First-principles data

At the revTPSS level, alpha-Cr (remark: in its own antiferromagnetic order) shows a magnetization M of 0.0 Bohr magnetons per atom.
According to OFR2, tetragonal TiBe₁₂ has a magnetization M of 0.0 Bohr magnetons per atom.
Measurements on Fe2O3 (R-3c) find a saturation moment per atom of 0.002 μB (α (hematite), in a saturating field, along perpendicular to [111], weak ferromagnetic moment of canted antiferromagnet). According to r2SCANh, alpha-Fe₂O₃ (R3̄c, no. 167) (remark: in its own antiferromagnetic order) has a magnetization M of 0.0 Bohr magnetons per atom.
At the MS2 level, A15-type V₃Ge shows a magnetization M of 0.1 Bohr magnetons per atom.
According to SCAN, A15 Nb3Al (Pm-3n) has a magnetization M of 0.0 Bohr magnetons per atom.
According to MS2, Na₂MnGe₂Se₆ (I4/mcm, no. 140) (remark: in its own antiferromagnetic order) has a magnetization M of 0.0 Bohr magnetons per atom.
According to r2SCANh, rock-salt GdAs (remark: in its own antiferromagnetic order) has a magnetization M of 0.0 Bohr magnetons per atom.
According to optB86b-vdW, K₃Cr₂P₃S₁₂ (P2₁/c, no. 14) (remark: it relaxed far from the starting structure; in its own antiferromagnetic order) has a magnetization M of 0.0 Bohr magnetons per atom.
At the rVV10 level, CrSi (P2₁3, no. 198) shows a magnetization M of 0.0 Bohr magnetons per atom.
At the PBE0 level, MnSn₂ (I4/mcm, no. 140) shows a magnetization M of 1.2 Bohr magnetons per atom.
According to r2SCAN+D4, LaFe₄Sb₁₂ (Im3̄, no. 204) (remark: in its own antiferromagnetic order) has a magnetization M of 0.0 Bohr magnetons per atom.
At the BEEF-vdW level, L21 Ni₂NbAl shows a magnetization M of 0.0 Bohr magnetons per atom.
According to HSEsol, USi₃ (Pm3̄m, no. 221) (remark: in its own antiferromagnetic order) has a magnetization M of 0.0 Bohr magnetons per atom.
Experimentally, CrO2 (P42/mnm) has a saturation moment per atom of 0.677 μB (0 K). At the B3LYP level, rutile CrO2 (P42/mnm) shows a magnetization M of 0.7 Bohr magnetons per atom.
At the revPBE+D3 level, LaOs2 (P63/mmc) shows a magnetization M of 0.0 Bohr magnetons per atom.
According to AM05, Gd₅Si₃ (P6₃/mcm, no. 193) has a magnetization M of 4.6 Bohr magnetons per atom.
According to PBE+D3, TiBr₂ (P3̄m1, no. 164) (remark: in its own antiferromagnetic order) has a magnetization M of 0.0 Bohr magnetons per atom.
Experimentally, Co2FeSi (Fm-3m) has a saturation moment per atom of 1.477 μB (L2_1, 10.2 K). According to optB86b-vdW, Heusler Co₂FeSi has a magnetization M of 1.4 Bohr magnetons per atom.
According to r2SCANh, Co3S4 (Fd-3m) (remark: in its own antiferromagnetic order) has a magnetization M of 0.0 Bohr magnetons per atom.
Experimentally, TiCoSn (F-43m) has a saturation moment per atom of 0.119 μB (C1_b half-Heusler). At the rVV10 level, TiCoSn (F-43m) shows a magnetization M of 0.3 Bohr magnetons per atom.
As measured, MgFe2O4 (spinel, Fd-3m) has a saturation moment per atom of 0.157 μB. According to optB88-vdW, MgFe₂O₄ (Imma, no. 74) has a magnetization M of 0.0 Bohr magnetons per atom.
According to GGA-PBE, L12 ScPt₃ has a magnetization M of 0.0 Bohr magnetons per atom.
At the rev-vdW-DF2 level, CuMnO₂ (C2/m, no. 12) (remark: in its own antiferromagnetic order) shows a magnetization M of 0.0 Bohr magnetons per atom.
At the rev-vdW-DF2 level, PrNi₅ (P6/mmm, no. 191) (remark: 4f moments left out) shows a magnetization M of 0.2 Bohr magnetons per atom.